crystal, system, functional, remark, stable charge with the Fermi level at the VBM of 4H-SiC [e], stable charge with the Fermi level at the CBM of 4H-SiC [e]
interstitially incorporated H close to where the SiO2 film meets the 4H-SiC(1-100) substrate, "within amorphous SiO2, 1.8 Å off interface 2, attached to 1 O in charge state q = +1, to 1 C in charge state q = -1", HSE, "one site in one model; shallow levels aren't counted; the H stays a proton, with its electrons on the stack's own atoms; its depth differs with its charge", 1, -1